First-principles data

## ReNF (Pmn2₁), NSP calculation
r2SCAN meta-GGA results
bulk modulus K: 206 GPa

## gadolinium tungsten boride Gd₃W₂B₁₀ (P2/m)
r2SCAN meta-GGA results
bulk modulus K: 203 GPa

## strontium gold germanide SrAu₃Ge (P4/nmm)
r2SCAN meta-GGA results
bulk modulus K: 80 GPa

## Au2In (Pnma)
r2SCAN meta-GGA results
bulk modulus K: 80 GPa

## potassium vanadium nitride KVN₂ (P4/nmm)
r2SCAN+rVV10 results
bulk modulus K: 86 GPa

## ordered Na₀.₅Li₀.₅Au₂ (F4̄3m)
r2SCAN meta-GGA results
bulk modulus K: 87 GPa

## cerium ruthenium boride CeRu₃B₂ (P6/mmm)
r2SCAN meta-GGA results
bulk modulus K: 240 GPa

## CeB₄ (cerium tetraboride) (P4/mbm)
r2SCAN meta-GGA results
bulk modulus K: 179 GPa

## LaTiO₃ (lanthanum titanium trioxide) (R3̄c)
r2SCAN+U results
bulk modulus K: 178 GPa

## SrSi7P10 (P1)
r2SCAN meta-GGA results
bulk modulus K: 59 GPa

## Tl3SbS3 (R3m)
r2SCAN+rVV10 results
bulk modulus K: 25 GPa

## Sm(SeO₃)Cl (Pnma)
r2SCAN+rVV10 results
bulk modulus K: 45 GPa